Simulation summary

Compound	Space group	Theory	Result
PdPt₃Si₄Y₂	P-4m2	DFT (r2SCAN)	Y 4d partial density of states at the Fermi level per eV per Y atom 0.65; Pd 4d partial density of states at the Fermi level per eV per Pd atom 0.37; Pt 5d partial density of states at the Fermi level per eV per Pt atom 0.27; Si 3p partial density of states at the Fermi level per eV per Si atom 0.34
CuMg₇	P-6m2	DFT (r2SCAN)	Cu 3d partial density of states at the Fermi level per eV per Cu atom 0.052
Au₅Sr₄Zn₂	P2/m	DFT (r2SCAN)	Sr 4d partial density of states at the Fermi level per eV per Sr atom 0.50; Au 5d partial density of states at the Fermi level per eV per Au atom 0.044; Zn 3d partial density of states at the Fermi level per eV per Zn atom 0.006
LaSc2NiRh2Sn3	Amm2	DFT (r2SCAN)	Sn 5p partial density of states at the Fermi level per eV per Sn atom 0.37
Ca₃Mg₄Y	P4/mmm	DFT (r2SCAN)	Ca 3d partial density of states at the Fermi level per eV per Ca atom 0.79; Y 4d partial density of states at the Fermi level per eV per Y atom 1.06
AgLaSn	P6₃mc	DFT (r2SCAN)	La 5d partial density of states at the Fermi level per eV per La atom 0.16; La 4f partial density of states at the Fermi level per eV per La atom 0.011; Ag 4d partial density of states at the Fermi level per eV per Ag atom 0.013; Sn 5s partial density of states at the Fermi level per eV per Sn atom 0.001; Sn 5p partial density of states at the Fermi level per eV per Sn atom 0.043
Fe8Al2Si	C2/m	DFT (r2SCAN)	Fe 3d partial density of states at the Fermi level per eV per Fe atom 0.62; Al 3p partial density of states at the Fermi level per eV per Al atom 0.21; Si 3p partial density of states at the Fermi level per eV per Si atom 0.27
BaCuPSn	P4/nmm	r2SCAN+rVV10	Ba 5d partial density of states at the Fermi level per eV per Ba atom 0.41; Cu 3d partial density of states at the Fermi level per eV per Cu atom 0.31; Sn 5s partial density of states at the Fermi level per eV per Sn atom 0.035; Sn 5p partial density of states at the Fermi level per eV per Sn atom 0.67; P 3p partial density of states at the Fermi level per eV per P atom 0.76